[r2SCAN meta-GGA] N substituting for O at the (011) twin boundary in monoclinic HfO2, substituting on the most open O site, charge -1, one solute atom per 1.13 nm² (remark: not checked against measurements; no finite-size charge correction; the two grains differ in potential): E_seg relative to a substitutional site in bulk HfO2 (negative if bound) = -0.13 eV